Calculated properties

At the r2SCAN+rVV10 level, tetragonal GeB2Se5 (space group No. 115) shows an atomic volume of 21.8 A^3/atom. According to DFT (r2SCAN), MnCoAs (space group F-43m) has an atomic volume of 14.2 A^3/atom. At the DFT (r2SCAN) level, hexagonal Ag3ScO3 (space group No. 194) shows an atomic volume of 14.0 A^3/atom. At the DFT (r2SCAN) level, hexagonal DyYb (space group No. 187) shows an atomic volume of 32.6 A^3/atom. At the DFT (r2SCAN) level, monoclinic Zr2Nb4Mn12Ga9C9 (space group No. 12) shows an atomic volume of 12.3 A^3/atom. According to r2SCAN+rVV10, hexagonal NbCuAu3As3 (space group No. 187) has an atomic volume of 18.1 A^3/atom. At the r2SCAN+U level, orthorhombic Cr2NbO6 (space group No. 43) shows an atomic volume of 10.4 A^3/atom. According to DFT (r2SCAN), rhombohedral Ni9Pt7 (space group No. 166) has an atomic volume of 13.1 A^3/atom. According to DFT (r2SCAN), monoclinic PdGa2O5 (space group No. 15) has an atomic volume of 10.9 A^3/atom. At the DFT (r2SCAN) level, triclinic B5C36N5 (space group No. 1) shows an atomic volume of 9.3 A^3/atom. According to DFT (r2SCAN), triclinic Rb4Ti2NH2OF15 (space group No. 1) has an atomic volume of 15.1 A^3/atom. At the DFT (r2SCAN) level, triclinic YRuVO6 (space group No. 2) shows an atomic volume of 11.4 A^3/atom.